Calculated properties

compound & space group & system & theory & remark & result \\
\hline
zirconium triselenide (ZrSe3) & P21/m, monoclinic & +3% biaxial strain in the (001) plane & SCAN+rVV10 & - & ΔE vs. the undeformed cell 14.98 meV/atom; average of the two in-plane principal stresses (tension taken as positive) 3.272 GPa \\
Al4GaInP6 & P3m1, trigonal & -1% biaxial strain in the (0001) plane & GGA-PBEsol & - & ΔE vs. the undeformed cell 2.388 meV/atom; average of the two in-plane principal stresses (tension taken as positive) -1.829 GPa \\
ThLiNSe & R-3m, rhombohedral & +2.25% shear strain between [11-20] and [1-100] & r²SCAN & - & ΔE vs. the undeformed cell 1.329 meV/atom; shear stress σ_s 0.989 GPa \\
Si2CGe & P3m1 & +1.6% biaxial strain in the (0001) plane & PET-OMat-S (machine-learned potential) & - & ΔE vs. the undeformed cell 3.691 meV/atom; average of the two in-plane principal stresses (tension taken as positive) 2.397 GPa \\
Bi3Ba2 & Immm, orthorhombic & +2% biaxial strain in the (001) plane, other dimensions held & MACE-MPA-0 (machine-learned potential) & - & ΔE vs. the undeformed cell 8.274 meV/atom; average of the two in-plane principal stresses (tension taken as positive) 1.596 GPa \\
Na2Bi2O2SSe & P4mm & -0.75% uniaxial strain along [001] & r²SCAN & - & ΔE vs. the undeformed cell 0.256 meV/atom; uniaxial tensile stress (negative in compression) -0.573 GPa \\
NiCuGe3O8 & Cm, monoclinic & -2.25% biaxial strain in the (100) plane, other dimensions held & r²SCAN & doubtful: two programs disagree under PBEsol & ΔE vs. the undeformed cell 16.98 meV/atom \\
SrNiSi & P4/nmm & -0.5% biaxial strain in the (001) plane & CHGNet 0.3.0 (machine-learned potential) & doubtful: it relaxed to a cell whose proportions differ from the given one's by over 8% & ΔE vs. the undeformed cell 0.154 meV/atom; average of the two in-plane principal stresses (tension taken as positive) -0.209 GPa \\
GaScYN3 & P3m1, trigonal & +0.5% uniaxial strain along [1-100] & DFT-LDA & - & ΔE vs. the undeformed cell 0.149 meV/atom; uniaxial tensile stress (negative in compression) 1.047 GPa \\
Al2GaScN4 & Cm, monoclinic & -3% uniaxial strain along [001] & GGA-PBEsol & - & ΔE vs. the undeformed cell 6.878 meV/atom; uniaxial tensile stress (negative in compression) -6.077 GPa \\
In4SbPBi2 & I-4, tetragonal & +2% biaxial strain in the (001) plane & GGA-PBEsol & - & ΔE vs. the undeformed cell 4.413 meV/atom; average of the two in-plane principal stresses (tension taken as positive) 1.034 GPa \\
SnTiS4 & P3m1, trigonal & -3% biaxial strain in the (0001) plane, other dimensions held & PET-OMat-S+D3(BJ) (machine-learned potential) & - & ΔE vs. the undeformed cell 20.79 meV/atom; average of the two in-plane principal stresses (tension taken as positive) -5.660 GPa \\
Ta3Nb3As3Sb2P & C2 & -1.5% biaxial strain in the (001) plane & PET-MAD-S 1.6+D3(BJ) (machine-learned potential) & - & ΔE vs. the undeformed cell 10.06 meV/atom; average of the two in-plane principal stresses (tension taken as positive) -6.098 GPa \\
Al4S4TeSe & Cm, monoclinic & -3% biaxial strain in the (100) plane & rVV10 & - & ΔE vs. the undeformed cell 18.63 meV/atom; average of the two in-plane principal stresses (tension taken as positive) -4.344 GPa \\
B2NP & I-42d, tetragonal & -1.2% biaxial strain in the (001) plane & SOGGA11 & - & ΔE vs. the undeformed cell 4.385 meV/atom; average of the two in-plane principal stresses (tension taken as positive) -6.863 GPa \\
In3SbSe2 & I4/mmm & +1.6% uniaxial strain along [110] & MACE-MPA-0 (machine-learned potential) & - & ΔE vs. the undeformed cell 1.479 meV/atom; uniaxial tensile stress (negative in compression) 1.068 GPa \\
Cd5Se3Te2 & Imm2 & -1.6% biaxial strain in the (010) plane & GGA-PBEsol & - & ΔE vs. the undeformed cell 3.486 meV/atom; average of the two in-plane principal stresses (tension taken as positive) -1.143 GPa \\
SnSi3 & P3m1 & -3% uniaxial strain along [0001] & GGA-PBEsol & - & ΔE vs. the undeformed cell 10.69 meV/atom; uniaxial tensile stress (negative in compression) -4.930 GPa \\
anatase (titanium(IV) oxide) & - & +1.5% shear strain between [001] and [100] & GFN1-xTB (tight binding) & - & ΔE vs. the undeformed cell 0.272 meV/atom; shear stress σ_s 0.621 GPa \\
beta-selenious anhydride & - & +0.8% biaxial strain in the (001) plane & optB88-vdW & - & ΔE vs. the undeformed cell 0.316 meV/atom; average of the two in-plane principal stresses (tension taken as positive) 0.580 GPa \\
rutile GeO2 & P42/mnm & +0.8% uniaxial strain along [110] & rigid-ion Morse (force field) & - & ΔE vs. the undeformed cell 0.804 meV/atom; uniaxial tensile stress (negative in compression) 3.386 GPa \\
Na2RbH3 & Immm, orthorhombic & +0.75% uniaxial strain along [001] & DFT-LDA & - & ΔE vs. the undeformed cell 0.003 meV/atom; uniaxial tensile stress (negative in compression) 0.271 GPa \\
NKN (KNaNb2O6) & Pm, monoclinic & -0.75% biaxial strain in the (001) plane & SevenNet-0 (machine-learned potential) & doubtful & ΔE vs. the undeformed cell 0.780 meV/atom; average of the two in-plane principal stresses (tension taken as positive) -1.044 GPa \\
SiGe9 & I-4m2 & +1.6% uniaxial strain along [110] & r²SCAN & - & ΔE vs. the undeformed cell 1.947 meV/atom; uniaxial tensile stress (negative in compression) 1.746 GPa \\